Calculated properties

a Ge vacancy near the interface of GeO2 on Ge(001), 7.9 Å into the Ge from interface 1, at a site bonded to 4 Ge by r2SCAN (remark: one site in one model; one charge is only metastable; a nearby site is lower; a lower state of another sort isn't counted; not converged with the cell's size; the same calculation in HSE06 missed its lab check) → (-3/-4) charge transition level above the Ge VBM 0.75 eV